AlVO4 (space group P2/c, monoclinic), at 3 GPa | optPBE-vdW | volume 9 Å³ per atom
Ti2Cu2InGa (space group P-6m2) | PBEsol | volume 15 Å³ per atom
Li2LaRhO4 (space group P2/m, monoclinic) | r2SCAN | energy of formation -2.1 eV per atom
BaZnOS (space group P63mc, hexagonal) | PBEsol+U+D4 (remark: without LO-TO splitting) | top optical phonon 599 cm⁻¹
Hf2RuCu (space group Fm-3m, cubic) | r2SCAN (remark: without LO-TO splitting) | top optical phonon 162 cm⁻¹
Ga4P3N (space group P63mc) | PBEsol | mean lattice thermal conductivity at 300 K 63.47 W/(m K) | lattice thermal conductivity across the c axis at 300 K 59.90 W/(m K) | lattice thermal conductivity along the c axis at 300 K 70.61 W/(m K) | mean lattice thermal conductivity at 300 K with a single isotope of each element 66.87 W/(m K)
BaAlGaB2O7 (space group R3, rhombohedral), -1.2% strain applied along the [11-20] axis | LDA | theoretical band gap 4.3 eV
CuPtAl2 (space group Cmmm) | WC | density of states within about 0.2 eV of the Fermi level 0.248 states/eV per atom
NaKS (space group P4/nmm, tetragonal) | mBEEF | volume 28 Å³ per atom
Al4P3Sb (space group Amm2, orthorhombic), -1.2% strain applied along the [100] axis | HSE06 | theoretical smallest direct gap 1.034 eV
MgZnO2 (space group P63mc, hexagonal), at 3 GPa | PBEsol | volume 12 Å³ per atom
LiHfNO (space group Pmmn, orthorhombic) | r2SCAN | volume 11 Å³ per atom